Simulation summary

Within rev-vdW-DF2, a single Hf atom adsorbed on the bare (001) surface of W2N in the tetragonal β-Mo2N structure (remark: the surface is metastable, as it has a lower form) is found to have a nearest-neighbour distance to N at the saddle point for the most facile hop of 2.53 angstrom, a zTS − z_top(clean) for the lowest-barrier hop of 1.77 angstrom, a Bader partial charge at the lowest-barrier hop's transition state of 0.73 e and an abs(ms) of the adatom from Hirshfeld partitioning, saddle point of the lowest-barrier hop of 0.00 Bohr magnetons.
Within r2SCAN+rVV10, an isolated Y adatom on clean β-Si3N4(0001) (remark: the surface is metastable, as it has a lower form) is found to have a nearest-neighbour distance to N at the saddle point for the most facile hop of 2.05 angstrom, a zTS − z_top(clean) for the lowest-barrier hop of 1.46 angstrom, a Bader partial charge at the lowest-barrier hop's transition state of 1.65 e and an abs(ms) of the adatom from Hirshfeld partitioning, saddle point of the lowest-barrier hop of 0.14 Bohr magnetons.
one Co adatom on a θ-TaN(0001) slab whose next N layer is wholly NH was studied in rev-vdW-DF2 (remark: an idealized termination), where its shortest distance to an N atom at the most stable adsorption site equals 1.87 angstrom, its zad − z_top(clean) at the lowest-energy site equals -0.35 angstrom, its Bader charge at the lowest-energy site equals 0.52 e and its unsigned Hirshfeld spin moment of the adatom in its ground-state adsorption site equals 1.74 Bohr magnetons.
Within r2SCAN+rVV10, Mn/TiN(111) (single adatom, 1 ML NH adsorbed at next-layer N sites) (remark: functionals disagree on its spin; an idealized termination) is found to have a shortest distance to an N atom at the most stable adsorption site of 2.10 angstrom, a zad − z_top(clean) at the lowest-energy site of 0.29 angstrom, a Bader charge at the lowest-energy site of 0.77 e and an unsigned Hirshfeld spin moment of the adatom in its ground-state adsorption site of 5.07 Bohr magnetons.